When ordered MgCd2Al0.5Ga0.5 in Amm2 (superlattice with a 1 + 1 repeat) is calculated with PBEsol, the D_calc is 6.159 g/cm3.
When Ta3Ti3Ge2 in R-3 (superlattice with a 2 + 2 repeat) is calculated with r²SCAN, the D_calc is 10.45 g/cm3, the ⟨dNN⟩ is 2.600 Å, the cell length a is 7.199 Å, the unit cell dimension c is 17.67 Å, the average distance from Ti to its 14 nearest neighbors is 2.961 Å and the average distance from Ta to its 14 nearest neighbors is 2.959 Å.
We ran r²SCAN on WCr5 in Cmmm and found that its D_calc is 10.14 g/cm3, its ⟨dNN⟩ is 2.445 Å, its cell length a is 4.109 Å, its cell parameter along the b axis is 12.21 Å, its unit cell dimension c is 2.898 Å and its average distance from W to its 8 nearest neighbors is 2.538 Å.
When CsRbBr2Cl4 in P-3m1 (3 + 3 superlattice) is calculated with HSE06, the D_calc is 3.195 g/cm3, the ⟨dNN⟩ is 2.659 Å, the cell length a is 6.297 Å, the unit cell dimension c is 23.61 Å, the average distance from Rb to its 8 nearest neighbors is 3.612 Å and the average distance from Cs to its 8 nearest neighbors is 3.637 Å.
We ran r²SCAN on YLuTa2N4 in P-6m2 (2 + 2 superlattice) and found that its D_calc is 11.94 g/cm3, its ⟨dNN⟩ is 2.261 Å, its cell length a is 3.156 Å, its unit cell dimension c is 21.98 Å, its average distance from Lu to its 6 nearest neighbors is 2.300 Å and its average distance from Y to its 6 nearest neighbors is 2.347 Å.
We ran PBEsol on Eu2HFCl2 in P21/m (superlattice with a 2 + 2 repeat) and found that its D_calc is 6.086 g/cm3, its ⟨dNN⟩ is 2.593 Å, its cell length a is 6.836 Å, its cell parameter along the b axis is 3.970 Å, its unit cell dimension c is 7.940 Å and its ∠(a, c) of the conventional cell is 90.12 deg.
When VCoIrSi3 in R3m (superlattice with a 2 + 2 repeat) is calculated with r²SCAN, the D_calc is 7.552 g/cm3, the ⟨dNN⟩ is 2.361 Å, the cell length a is 3.865 Å, the unit cell dimension c is 39.40 Å, the average distance from Co to its 8 nearest neighbors is 2.349 Å and the average distance from Ir to its 8 nearest neighbors is 2.454 Å.
We ran PBEsol on Ti2Ni3 in I4/mmm and found that its D_calc is 7.245 g/cm3, its ⟨dNN⟩ is 2.497 Å, its cell length a is 3.066 Å, its unit cell dimension c is 13.25 Å and its average distance from Ni to its 14 nearest neighbors is 2.702 Å.
We ran HSE06+D3 on SnSeS in P-3m1 (superlattice with a 2 + 2 repeat) and found that its D_calc is 5.092 g/cm3, its ⟨dNN⟩ is 2.628 Å, its cell length a is 3.730 Å, its unit cell dimension c is 12.44 Å, its average distance from Se to its 3 nearest neighbors is 2.676 Å and its average distance from S to its 3 nearest neighbors is 2.579 Å. Experimentally, SnSeS (CdI2 type (C6), P-3m1) has a = 3.723 Å.
We ran r2SCAN+rVV10 on VMoSe2Te2 in P3m1 and found that its D_calc is 6.689 g/cm3, its ⟨dNN⟩ is 2.601 Å, its cell length a is 3.456 Å, its unit cell dimension c is 26.89 Å and its average distance from V to its 6 nearest neighbors is 2.563 Å.
We ran r²SCAN on ordered V2In0.5Ga0.5C in P-6m2 (superlattice with a 1 + 1 repeat) and found that its D_calc is 6.824 g/cm3, its ⟨dNN⟩ is 2.216 Å, its cell length a is 2.968 Å, its unit cell dimension c is 13.15 Å, its average distance from Ga to its 12 nearest neighbors is 2.831 Å and its average distance from In to its 12 nearest neighbors is 2.937 Å.
We ran r²SCAN on Mn2FeIr2CoAlGa in Pmm2 (superlattice with a 1 + 1 repeat) and found that its D_calc is 11.07 g/cm3, its average distance from Ga to its 8 nearest neighbors is 2.587 Å and its average distance from Al to its 8 nearest neighbors is 2.577 Å.
When Ba2MoWO8 in I-4 (1 + 1 superlattice) is calculated with HSE06, the D_calc is 5.585 g/cm3, the ⟨dNN⟩ is 1.937 Å, the cell length a is 5.642 Å, the unit cell dimension c is 12.75 Å, the average distance from W to its 4 nearest neighbors is 1.783 Å and the average distance from Mo to its 4 nearest neighbors is 1.762 Å.
When MnOF2 in P4/mmm is calculated with r²SCAN, the D_calc is 3.485 g/cm3, the ⟨dNN⟩ is 1.841 Å, the cell length a is 3.834 Å, the unit cell dimension c is 3.531 Å and the average distance from Mn to its 6 nearest neighbors is 1.867 Å.
We ran r2SCAN+D3(BJ) on ordered Hf0.5Ti0.5Br1.5Cl1.5 in P31m (superlattice with a 3 + 3 repeat) and found that its D_calc is 4.313 g/cm3, its ⟨dNN⟩ is 2.525 Å, its cell length a is 6.513 Å, its unit cell dimension c is 18.00 Å, its average distance from Br to its 2 nearest neighbors is 2.616 Å and its average distance from Cl to its 2 nearest neighbors is 2.464 Å.
When ordered Ba0.5Ca0.5O2 in Cmme (superlattice with a 2 + 2 repeat) is calculated with HSE06, the D_calc is 4.581 g/cm3, the ⟨dNN⟩ is 1.819 Å, the cell length a is 5.114 Å, the cell parameter along the b axis is 6.854 Å, the unit cell dimension c is 9.984 Å and the average distance from Ba to its 10 nearest neighbors is 2.721 Å.